1. Ruddlesden–Popper Sr$_3$Ti$_2$O$_7$, +1.5% biaxial strain in the (100) plane, other dimensions held: rigid-ion Morse (force field) energy relative to the unstrained cell 5.405 meV/atom, mean in-plane stress, positive in tension 4.210 GPa